4H-silicon carbide (P6$_3$mc), barium dopant on a carbon site (Ba$_{\mathrm{C}}$), 4H, C(h) site, charge state +2, 2 unpaired electrons, free-carrier scattering neglected, defect concentration 1×10²⁰ cm⁻³, directionally averaged
functional: HSE06 (partly with r2SCAN force constants) + T-matrix and Boltzmann transport
remark: the same calculation in r2SCAN missed its lab check on dopants that give free carriers; the defect's scattering is probably a little low; leaves out scattering by the defect's spin or reorientation; from a small supercell, whose images affect the defect strongly
κ$_L$ at 200 K: 178 W m⁻¹ K⁻¹
κ$_L$ at 400 K: 111 W m⁻¹ K⁻¹
κ$_L$ at 600 K: 84.1 W m⁻¹ K⁻¹